Simulation summary

| crystal | space group | functional | theoretical band gap [eV] |
|---|---|---|---|
| LiCuI2 | I-42d | HSE06 | 3.72 |
| Cu2 Li2 Pd1 | R-3m | PBEsol | 0.00 |